{"formula": "Sn2Si7C", "sg": "R3m, No. 160", "xc": "PET-OMAD-S (machine-learned potential)", "B0 [GPa]": 84}
{"formula": "PdBaS2(110) surface", "sg": "Cmcm, No. 63", "case": "thickness t = 17.0 Å", "xc": "SevenNet-0+D3(BJ) (machine-learned potential)", "specific surface energy [J m-2]": 0.51}
{"formula": "InPdTi", "sg": "P63/mmc, No. 194", "xc": "r2SCAN+SOC", "D(E) averaged from about 0.4 eV below to about 0.4 eV above EF [states/eV per atom]": 0.708}
{"formula": "Al4NiRh2(0001) surface", "sg": "R-3m, No. 166", "case": "thickness t = 13.3 Å", "xc": "r2SCAN", "work function Φ [eV]": 4.35}
{"formula": "AlAgAu4Mg2(11-20) surface", "sg": "R-3m, No. 166", "case": "thickness t = 4.5 Å", "xc": "PET-MAD-S 1.6 (machine-learned potential)", "specific surface energy [J m-2]": 0.94}
{"formula": "Al3In4AsSb6", "sg": "Cm, No. 8", "case": "neutral indium monovacancy (V_In) (site 3 of 4), vs. pure elements, 42 atoms/cell", "xc": "LDA", "remark": "doubtful: it includes the strain energy of another functional's geometry", "defect formation enthalpy ΔHf [eV]": 2.41}
{"formula": "Sb2Se2Te", "sg": "R3m, No. 160", "case": "chlorine dopant on a selenium site (Cl_Se) (6-fold site), sublattice concentration 1/14", "xc": "MS-B86bl", "remark": "doubtful: it includes the strain energy of another functional's geometry", "ΔE_sub [eV]": 0.14}
{"formula": "Ga6NP5", "sg": "P3m1, No. 156", "case": "neutral gallium monovacancy (V_Ga) (site 6 of 6), vs. pure elements, 48 atoms/cell", "xc": "r2SCAN+rVV10", "remark": "doubtful", "defect formation enthalpy ΔHf [eV]": 4.32}